Computed values

compound; system; functional; remark; log10 of the forward rate per vacant site (s⁻¹) from the gas at a reactant partial pressure of 1 Torr and 25 °C; log10 of the forward rate per vacant site (s⁻¹) from the gas at a reactant partial pressure of 1 Torr and 250 °C; log10 of the forward rate per vacant site (s⁻¹) from the gas at a reactant partial pressure of 1 Torr and 600 °C; log10 of the forward rate constant (s⁻¹) at 25 °C, starting from the adsorbed reactant; log10 of the forward rate constant (s⁻¹) at 250 °C, starting from the adsorbed reactant
α-cristobalite SiO2(101) with 4.9 OCH3 per nm²; etch step (*O)3Si(OCH3) + HCl(g) → (*O)3SiCl + CH3OH(g) (HCl replacing OCH3), 1.63 nm² cell; transition-state theory on HSE06-D3(BJ)//r²SCAN+rVV10 with a CCSD(T) cluster correction; r2SCAN+rVV10 missed its lab check on barriers; -19.5; -10.2; -5.2; -13.9; -2.9